| Compound | Method | Remark | log10 of the rate constant for desorption in s⁻¹ at 200 °C | log10 of the rate constant for desorption in s⁻¹ at 300 °C | log10 of the rate constant for desorption in s⁻¹ at 400 °C |
|---|---|---|---|---|---|
| CH3NH2 adsorbed on the Si-terminated Mo5Si3(110) surface | detailed balance with unit sticking on rev-vdW-DF2 | this method missed its lab check on binding energies | 6.0 | 7.8 | 9.1 |